First-principles data

DFT-r2SCAN run on Pt on ZnS(110) finished: interfacial energy = 1.00 J m⁻²
r2SCAN+rVV10 run on SrPd5(10-10)/bcc W(110) stack finished: work of separation W_sep = 4.54 J m⁻², closest atomic contact across the interface = 2.55 Å, Φ(film) − Φ(substrate) = 0.388 eV
r2SCAN+rVV10 run on InAl3P4 (P-43m) finished: modulus of rigidity = 46 GPa, elastic modulus = 116 GPa
r2SCAN+rVV10 run on Tl(0001) on Sr-ended SrSnO3(010) (orthorhombic perovskite structure) (remark: this method failed a lab check: a work of adhesion's change between two substrates) finished: work of separation W_sep = 0.620 J m⁻², Wad (capped at 2γ_metal) = 0.623 J m⁻², contact angle θ = 70.8 deg
DFT-r2SCAN run on MgSi in contact with a-Al2O3 (remark: a learned potential made the glass) finished: separated-electrode WF = 3.46 eV, unrelaxed work of separation = 1.96 J m⁻²
r2SCAN+rVV10 with HSE06 band edges run on 2D heterostructure PtTeS/PtTeSe (remark: this method failed a lab check: barrier for holes) finished: VBM of the bottom layer relative to the top layer = 0.669 eV
r2SCAN+rVV10 with HSE06 band edges run on TaN(10-10) [P-6m2]/Co3O4(100) (remark: this method failed a lab check: a barrier's change between two metals on one substrate) finished: n-type SBH = 1.13 eV, p-type SBH = 2.07 eV
r2SCAN+rVV10 run on double-layer VCl2 (remark: this method failed a lab check: normal stiffness) finished: out-of-plane interlayer stiffness = 45.9 GPa/nm
DFT-r2SCAN run on InAs(100) covered by PdSi finished: interfacial energy = 0.637 J m⁻²
r2SCAN+rVV10 run on I4/mmm NbGa3(101) on Fm-3m Cu(110), fit 3 finished: work of separation W_sep = 3.32 J m⁻², closest atomic contact across the interface = 2.29 Å, Φ(film) − Φ(substrate) = 0.00952 eV
r2SCAN+rVV10 run on Zr-terminated Zr2SnC(0001) covered by V(110) finished: work of separation W_sep = 4.29 J m⁻², Wad (capped at 2γ_metal) = 4.29 J m⁻², contact angle θ = 62.1 deg, metal–substrate distance = 2.60 Å
r2SCAN+rVV10 run on P4/mmm CoPt(100) on Pnma Ni2Si(100) finished: work of separation W_sep = 4.40 J m⁻², closest atomic contact across the interface = 2.36 Å, Φ(film) − Φ(substrate) = -0.134 eV
r2SCAN+rVV10 run on Co2Si(001)/cubic HfO2(111) stack (remark: this method failed a lab check: work of separation) finished: work of separation W_sep = 0.991 J m⁻²
DFT-r2SCAN run on trigonal Y2ZrN3(10-12) surface (P-3m1) finished: surface formation energy = 1.3 J m⁻²
DFT-r2SCAN run on tetragonal BaCu2S2(100) surface (I4_1/amd) finished: surface formation energy = 0.4 J m⁻²
r2SCAN+rVV10 with HSE06 band edges run on CuGaSe2(101) covered by Sr2ZnN2(110) finished: VBM of the film relative to the substrate = -0.476 eV, CBM of the film relative to the substrate = -0.219 eV